Calculated properties

Within rVV10, orthorhombic Ba3SnTi2O9 (Cmm2) (remark: doubtful) is found to have a reciprocal of the direction-averaged inverse hole effective mass of 1.205 m₀.

trigonal ordered In0.5Sc0.5N (P3m1) was studied in LAK (remark: doubtful), where its reciprocal of the direction-averaged inverse hole effective mass equals 1.323 m₀.

monoclinic ordered Sn0.5Si0.5O2 (P2_1) was studied in GGA-PBE (remark: doubtful), where its reciprocal of the direction-averaged inverse hole effective mass equals 4.522 m₀.

orthorhombic ordered Si0.5Ge0.5 (Imm2) was studied in GGA-PBEsol, where its reciprocal of the direction-averaged inverse hole effective mass equals 0.149 m₀.

hexagonal ordered InSe0.75S0.25 (P-6m2) was studied in LDA (remark: doubtful: the gap is so narrow that the bands may be inverted), where its reciprocal of the direction-averaged inverse hole effective mass equals 0.072 m₀.

Within GLLB-SC, AlN (+3.6% shear deformation between [0001] and [11-20]) is found to have a reciprocal of the direction-averaged inverse hole effective mass of 0.776 m₀.

rhombohedral In3GaAlP5 (R3m) was studied in GGA-PBEsol, where its reciprocal of the direction-averaged inverse hole effective mass equals 0.186 m₀.

Within GGA-PBEsol, trigonal ScIn3O6 (P-3m1) (remark: doubtful) is found to have a reciprocal of the direction-averaged inverse hole effective mass of 2.453 m₀.